DFT results

According to DFT-LDA, Sn$_{2}$CuAu$_{2}$Ni (Immm, no. 71) (at 8 GPa) has a computed electronic band gap of 0.0 eV.

According to N12-SX, TaTiO$_{4}$ (I4$_{1}$md, no. 109) has a computed electronic band gap of 1.8 eV.

According to HISS+SOC, In$_{2}$TeSe (Cm, no. 8) has a computed electronic band gap of 1.3 eV.

According to hybrid DFT (HSE06), BaPbZr2O6 (Imm2) has a computed electronic band gap of 4.8 eV.